Computed values

PET-OMat-S (machine-learned potential) predicts that 2H-SiC (P6<sub>3</sub>mc) (hexagonal wurtzite as starting point) has an energy relative to the P3m1 phase of 4.97 meV atom⁻¹.